First-principles data

*SiHCH2CHCH2 → *SiCH2CHCH2 + *H on the Co/Si-terminated CoSi2(110) facet by RPBE//rev-vdW-DF2 (remark: not checked against measurements; the surface itself rearranges) -> ΔrE for separately adsorbed species 0.00 eV
Rh [Fm-3m], Zr on Rh's site by LAK + defect scattering theory -> residual resistivity per atomic percent in the dilute limit 2.81 μΩ cm per at.%
gas-phase dissociative electron attachment e⁻ + AlMe(OH)2 → Al(OH)2⁻ + CH3 by r2SCAN-D4//ωB97X-D3(BJ) (remark: not checked against measurements) -> thermodynamic threshold (T = 0 K) 2.07 eV
gas-phase ion-pair formation e⁻ + CuCp(N2) → Cu(N2)⁺ + Cp⁻ + e⁻ by PBE0-D3(BJ)//ωB97X-D3(BJ) (remark: not checked against measurements) -> thermodynamic threshold (T = 0 K) 8.46 eV
non-crystalline SiO2 with 4.1 surface OH groups per square nanometer, reaction [C2H3O2]* + Hf(MeCp)2Me2 → Me* + [C2H3O2]Hf(MeCp)2Me (Hf(MeCp)2Me2 = dimethylbis(methylcyclopentadienyl)hafnium) at a full inhibitor layer of acetic acid (bound by AcOH + OH* → C2H3O2* + H2O; 3.4 per nm²), less one molecule per cell,, surface cell area 1.45 nm² by ωB97M-V//r2SCAN+rVV10 (remark: not checked against measurements; one patch of a glass that a learned potential made; the slab has a lower form) -> adsorbed-product state energy with respect to the isolated reactants -1.72 eV, E(separated products) − E(separated reactants) -0.63 eV
tetragonal AlNi4Zr5 [P4/m], cell and coordinates from the r²SCAN meta-GGA by DFT (PBEsol) -> average carrier speed at the Fermi level 2.76 ×10⁵ m/s
CCH2OH_ads on ruthenium (0001) by rev-vdW-DF2 -> net QTAIM charge on the adsorbate -0.47 e, work function change upon adsorption at one adsorbate per 1.02 nm² -0.57 eV, upper end of the adsorbate's harmonic vibrational spectrum 3511 1/cm
In-Zn-O in the amorphous phase (In:Zn at. ratio 1:5), In atom (with a share of the trapped electrons; neighbours O at 2.10, 2.21 and 2.23 Å; nearest metal Zn at 2.60 Å; 4.26 Å from the defect) at interstitial H (charge -1; as a hydroxyl; nearest metals Zn at 2.3 Å, Zn at 2.3 Å, Zn at 2.6 Å, Zn at 2.7 Å and Zn at 2.9 Å) by HSE06 on r2SCAN geometries (remark: such values missed their lab check, which had only other elements; a learned potential made the glass; it may ionize in a larger cell; metals trap two of the electrons, and in HSE06 such forms are almost never as stable as charge +1) -> ¹¹⁵In NQCC (C_Q) -304 MHz, electric-field-gradient (EFG) asymmetry η 0.32
180-degree domain wall lying in the (100) plane of tetragonal BaTiO3, out-of-plane-polarized, biaxial in-plane strain ε∥ = -2% by LDA on r2SCAN+rVV10 geometries (remark: not checked against measurements; may not be converged with the cell's length) -> DW migration barrier (whole wall, one step) 116.4 mJ/m²
the gas-phase ion-pair formation e⁻ + SiH(NSi2H6) → Si(NSi2H6)⁺ + H⁻ + e⁻ by B2GP-PLYP-D3(BJ)//ωB97X-D3(BJ) (remark: not checked against measurements) -> thermodynamic threshold (T = 0 K) 8.85 eV
low-density non-crystalline InGaZnO4 (mass density 5.24 g/cm³), O atom (bonded to 2 In and 2 Zn; 2.90 Å from the defect) at an O vacancy (charge 0; the missing O was bonded to 2 In and 1 Zn; nearest metals In at 1.6 Å, In at 1.7 Å, Zn at 2.2 Å, Ga at 3.2 Å and Zn at 3.3 Å) by LAK on r2SCAN geometries (remark: such values missed their lab check; a learned potential made the glass) -> ¹⁷O quadrupolar coupling constant C_Q -1.61 MHz
Zr(NMe2)4 adsorbed on a free sheet of graphene, molecular adsorption, coverage 0.77 nm⁻² by r2SCAN+rVV10 -> net atoms-in-molecules (Bader) charge on the adsorbate 0.01 e, Φ(with adsorbate) − Φ(without adsorbate) -0.08 eV
non-crystalline Al2O3 with 7.2 surface OH groups per square nanometer, reaction MoCl5 → MoCl4* + Cl* at a full inhibitor layer of CF3C2H4SH (bound by CF3C2H4SH + OH* → C3H4SF3* + H2O; 2.7 per nm²), surface cell area 1.11 nm² by optB88-vdW//r2SCAN+rVV10 (remark: not checked against measurements; a product has no bond to the surface, and might desorb; a surface atom is drawn up, over an unknown barrier; one patch of a glass that a learned potential made; other bonds change too; the slab has a lower form) -> adsorbed-product state energy with respect to the isolated reactants -1.85 eV
β-Si3N4(0001) surface with 6.0 NH2/nm² and 6.0 NH/nm², reaction N-H* + W(NtBu)2(NMe2)2 → N-W(NtBu)2(NMe2)* + HNMe2 (first ligand exchange), 1.50 nm² supercell by r2SCAN+rVV10 -> bond distance of the new W-N bond in the product state 1.98 Å
[TiCl5(H2O)]⁻ in aqueous solution, geometry: octahedral, multiplicity: 1 by B3LYP-D4/C-PCM with no outer waters -> r(O–H) for the most positive H 0.972 Å, E_ZPE 80.5 kJ/mol, CN_Ti 6
amorphous In-Zn oxide (In:Zn = 5:1), In atom (bonded to 5 O; 3.91 Å from the defect) at interstitial H (charge +1; as a hydroxyl; nearest metals Zn at 2.2 Å, In at 2.5 Å, In at 2.5 Å, Zn at 2.7 Å and In at 2.8 Å) by r2SCAN meta-GGA (remark: not checked against measurements; a learned potential made the glass; without the cell's charged background, about 0.2 eV higher per unit of positive charge; with the core hole its sign may differ) -> initial-state indium 1s core-electron binding energy minus its mean value in the film without defects 0.24 eV, initial-state indium 1s core-electron binding energy minus that of the same atom without the defect 0.04 eV
orthorhombic Mo2C [Pbcn], interstitial H (H_i) diffusion, tunneling neglected, along the fastest direction [001], p(H2) = 1 bar, assuming a dilute solution and no compound formation by PBEsol + harmonic transition-state theory on rescaled r2SCAN geometries and vibrations (remark: not checked against measurements) -> log10 permeability in atoms/(m·s) at 100 °C 10.4, log10 permeability in atoms/(m·s) at 400 °C 14.3, log10 permeability in atoms/(m·s) at 800 °C 16.0
sublimation 1/2 Al2(C7H10F6NO2)2(Me)4(s) → AlC9F6H16NO2(g) (C7H10F6NO2 has SMILES COCCNCC([O-])(C(F)(F)F)C(F)(F)F), hypothetical molecular crystal, P21/c, primitive cell containing 2 f.u., structure prototype: the In analog by rev-vdW-DF2 (remark: this method missed its lab check on differences between like compounds; this functional's sublimation energies depend on the pseudopotentials) -> magnitude of the static lattice energy (vibrations neglected) 109.2 kJ/mol, enthalpy of sublimation at 298 K 102.3 kJ/mol
dissociative electron capture by gaseous VH2 to give VH⁻ and atomic hydrogen by CCSD(T)//ωB97X-D3(BJ) (remark: not checked against measurements) -> thermodynamic threshold (T = 0 K) 1.85 eV
gaseous TMCTS, name: 2,4,6,8-tetramethylcyclotetrasiloxane by ωB97X-D3(BJ) -> q_Hirshfeld per CH3 group -0.06 e, q_Hirshfeld per SiH group 0.41 e, Hirshfeld (stockholder) charge of each O atom -0.35 e
interstitial H in amorphous In-Ga-Zn oxide (In:Ga:Zn = 4:1:1), mean over 8 sites with 1 In + 1 Zn around the site by HSE06 hybrid DFT (remark: a learned potential made the glass; probably too shallow; leaves out levels buried in the valence band) -> filled H KS level vs. CBM, -1 charge state -1.73 eV
clean Si(001)-2×1, with one Ga atom in the nearest like top site that isn't bonded to the site, reaction PH3(g) → PH2* + H* (dissociative adsorption) at the two atoms of one dimer (bare Si and bare Si), 2.36 nm² cell by transition-state theory on HSE06-D3(BJ)//r2SCAN+rVV10 (remark: r2SCAN+rVV10 missed its lab check on barriers) -> log₁₀ of the rate of crossing the barrier from the gas, per free site, in s⁻¹, at p = 1 Torr and T = 1000 °C 4.5
clean tungsten (110) surface, reaction [C4H9N]H* + HfCl4 → [C4H9N]HfCl3* + HCl at a full inhibitor layer of butylamine (bound by BuNH2 → C4H10N* + ½ H2; 6.1 per nm²), 1.48 nm² slab cell, gas phase at 10 Pa by transition-state theory on rev-vdW-DF2//r2SCAN+rVV10 (remark: not checked against measurements; from a constrained structure, not a true saddle; the final products' energy is unknown; with estimated vibrations) -> log₁₀ of the net reaction rate per surface site (s⁻¹) at 150 °C, side reactions ignored -52.2, log₁₀ of the net reaction rate per surface site (s⁻¹) at 250 °C, side reactions ignored -42.4, log₁₀ of the net reaction rate per surface site (s⁻¹) at 350 °C, side reactions ignored -35.7
gaseous HfF2(OH)2, name: difluorodihydroxohafnium by ωB97M-V//ωB97X-D3(BJ) -> energy change of the cation on relaxation from the neutral geometry -0.80 eV
CrB-type CaSi, r2SCAN-optimized geometry with lattice parameters c < a < b by r2SCAN meta-GGA -> Sharvin conductance per unit area through the (001) plane 0.302 ×10¹⁵ S/m², Sharvin conductance per unit area through the (100) plane 0.229 ×10¹⁵ S/m², Sharvin conductance per unit area through the (010) plane 0.160 ×10¹⁵ S/m², Sharvin conductance per unit area through the (110) plane 0.228 ×10¹⁵ S/m², Sharvin conductance per unit area through the (101) plane 0.279 ×10¹⁵ S/m², Sharvin conductance per unit area through the (011) plane 0.289 ×10¹⁵ S/m²
parkerite-type Bi2Rh3S2, DFT structure at the r2SCAN level, a axis longest and c shortest by HSE06 + Boltzmann transport with a constant mean free path (remark: not checked against measurements) -> [ρ(B) − ρ(0)]/ρ(0) (orbital, B ⊥ J, mean of three axes, Bλ = 100 T nm) 1.3 %, [ρ(B) − ρ(0)]/ρ(0) (orbital, B ⊥ J, mean of three axes, Bλ = 1000 T nm) 44 %, three-axis-averaged longitudinal orbital magnetoresistance at Bλ = 100 T·nm 0.60 %, three-axis-averaged longitudinal orbital magnetoresistance at Bλ = 1000 T·nm 14 %
Ga-Zn-O in the amorphous phase (Ga:Zn at. ratio 1:1), O atom (bonded to 1 Ga and 2 Zn; 3.88 Å from the defect) at an O vacancy holding two H (charge +2; as one H on metal and a hydroxyl; the missing O was bonded to 2 Ga and 1 Zn; nearest metals Ga at 1.7 Å, Ga at 2.1 Å, Zn at 2.2 Å, Zn at 3.3 Å and Zn at 3.5 Å) by HSE06 on r2SCAN geometries (remark: such values missed their lab check; a learned potential made the glass; the sign means little, as η is near 1) -> ¹⁷O quadrupolar coupling constant C_Q 4.11 MHz
gaseous GaH3(PH3)⁻, doublet, rearranged, anion of: trihydrido(phosphine)gallium by ωB97X-D3(BJ) -> q_Hirshfeld(Ga) 0.03 e, spin population (Hirshfeld) of the gallium atom 0.18
ligand redistribution BCl3(g) + SiH4(g) → BHCl2(g) + SiH3Cl(g) by transition-state theory with Eckart tunneling on r2SCAN-D4//ωB97X-D3(BJ) (remark: not checked against measurements) -> log10 of the bimolecular rate constant in cm³/(molecule·s) at 100 °C (high-pressure limit) -26.4, log10 of the bimolecular rate constant in cm³/(molecule·s) at 200 °C (high-pressure limit) -23.5, log10 of the bimolecular rate constant in cm³/(molecule·s) at 300 °C (high-pressure limit) -21.6, log10 of the bimolecular rate constant in cm³/(molecule·s) at 400 °C (high-pressure limit) -20.2
a free-standing (0001) film of 2 cation layers cut from wurtzite (P63mc) ZnO, 2×2 cell, with 2 × (OH⁻ added on the positive face and H⁺ added on the negative face) per 36 Å² cell by HSE06 on r2SCAN+rVV10 geometries (remark: not checked against measurements; sensitive to the arrangement of H; the k-mesh can miss a band edge) -> IP of the P+ surface 4.87 eV, VBM depth below the vacuum level of the negative polar face 5.96 eV, electron affinity E_vac − EC on the side with positive bound polarization charge 1.85 eV, electron affinity of the negative polar surface 2.93 eV, theoretical band gap (counting any surface states) 3.02 eV
tetragonal Hg2Rh [P4/mmm], cell and coordinates from the r²SCAN meta-GGA by r2SCAN meta-GGA -> ρ₀λ product along a (constant mean free path approximation) 14.4 ×10⁻¹⁶ Ω m², c-axis ρ₀λ figure of merit in the constant-mean-free-path approximation 18.7 ×10⁻¹⁶ Ω m², ρ·λ (constant-MFP model, with ρ taken as 3/Tr σ) 15.6 ×10⁻¹⁶ Ω m²
BN [F-43m], Ru on B's site, charge +1 by HSE06 (partly with r2SCAN force constants) + T-matrix (remark: not checked against measurements; the defect's scattering is probably a little low; a weak resonance can come from the cell's size; from a small supercell, whose images affect the defect strongly) -> ν_res for phonon scattering 5.2 THz